DFT results

formula, functional, result
F-43m AgI(100) on P41212 TeO2(101), r2SCAN+rVV10 with HSE06 band edges, valence-band edge of the film above that of the substrate 1.56 eV; conduction-band edge of the film above that of the substrate -0.289 eV
pyroxene-type BiGaO3(010) grown on 4H SiC(11-20), r2SCAN+rVV10, work of separation per unit area 1.21 J m-2; shortest interatomic distance across the interface 1.72 Å; interface dipole Δ -2.24 eV
"cubic KBr(110) grown on cubic CdTe(110), fit 2", r2SCAN+rVV10, work of separation per unit area 0.475 J m-2; shortest interatomic distance across the interface 2.83 Å; interface dipole Δ -1.33 eV
"β-Ga1.75Al0.25O3–β-In0.5Al1.5O3 heterointerface, (−201) orientation, at the in-plane lattice constant of β-Ga1.75Al0.25O3", a dielectric-dependent hybrid + SOC, conduction-band edge of the second layer above that of the first layer 0.792 eV; computed band gap of the first layer 5.31 eV; computed band gap of the second layer 6.11 eV